First-principles data

| crystal | space group | theory | result |
|---|---|---|---|
| Ni4ZnGa3Pb | P4/nmm | DFT-PBEsol | G 38 GPa; E 102 GPa |
| Gd2Mg3Si3O12 | I41/acd | DFT-HSE06 | theoretical band gap 5.88 eV |
| SrRhAsF | P4/nmm | DFT-r2SCAN | theoretical density 6.41 g/cm^3; energy above the lowest-energy combination of other phases -30 meV/atom; cohesive energy of the solid 4.92 eV/atom; DOS at the Fermi level 0.33 per eV per atom |
| CoPdSi | F-43m | DFT-PBEsol | G 66 GPa; E 177 GPa |
| Y3RhC4(20-1) | C2/m | r2SCAN+rVV10 | surface energy 1.29 J/m^2 |
| IrPd2BiSbTe(013) | Pnma | DFT-PBEsol | E_vac − EF 4.42 eV |
| NiGeO2(101) | P1 | r2SCAN+U | surface energy 0.48 J/m^2 |
| ZnBeS2(100) | F-43m | DFT-r2SCAN | surface energy 0.87 J/m^2 |